According to r²SCAN, hexagonal TaN (P-62m) (ε polymorph, slip plane (01-10), shear direction [0001], all other stresses zero) has a bond distance r_Ta–N (bond with the largest elongation, shear strain 17.5%) of 2.400 Å.